Computed values

At the HSE06 ΔSCF on r²SCAN geometries level, the Si–Zn complex (Si_Ga–Zn_Ga) in indium gallium zinc oxide (InGaZnO4) [P2/m, No. 10] (Ga and Zn ordered in rows, charge 0, atom: Zn with 5 O at 1.98 to 2.22 Å, part of the defect) (remark: such values missed their lab check, which had only other elements) shows an EB(Zn 2p) − EB(Zn 2p, perfect crystal) of -0.04 eV.